Fe5Ir (Cmmm) by WC → mean density of states in a window of roughly ±0.2 eV centred on E_F 0.891 states/eV per atom, spin polarization near the Fermi level 22.20 %, largest local magnetic moment (spin contribution) 2.530 Bohr magnetons
SrPt2SnAs (P21/m), (010) surface, 8.9 Å film by PBEsol → mean density of states in a window of roughly ±0.2 eV centred on E_F 0.511 states/eV per atom
tetragonal ZrTi2Nb2N5 (zirconium titanium niobium nitride) (I4mm), (110) face, slab thickness = 8.7 Å by HSE06 → mean density of states in a window of roughly ±0.2 eV centred on E_F 0.287 states/eV per atom
hexagonal Sc2NS (P63/mmc) by r²SCAN → mean density of states in a window of roughly ±0.2 eV centred on E_F 0.398 states/eV per atom
Ta-Ag compound Ta3Ag2, thin (110)-oriented layer, roughly 7 Å in thickness, outermost Ag sites occupied by Cd by r²SCAN → mean density of states in a window of roughly ±0.2 eV centred on E_F 0.779 states/eV per atom
hexagonal Mn-Co compound MnCo3(11-20) slab (P-6m2), slab thickness = 4.9 Å by HSE06 → mean density of states in a window of roughly ±0.2 eV centred on E_F 0.187 states/eV per atom, spin polarization near the Fermi level 45.28 %
trigonal Sr-Ca-Au-Sn compound SrCaAu2Sn2 (P-3m1) by r²SCAN → mean density of states in a window of roughly ±0.2 eV centred on E_F 0.285 states/eV per atom
YIrPtSi2 (P4/nmm) by HSE12 → mean density of states in a window of roughly ±0.2 eV centred on E_F 0.231 states/eV per atom